DFT results

Task: estimate the the bands' velocities (r2SCAN, with PBEsol's spin-orbit correction) result for Al2W3Si4 (C2, #5).
Answer: ħω_p (r2SCAN, incl. any SOC correction) 2.73 eV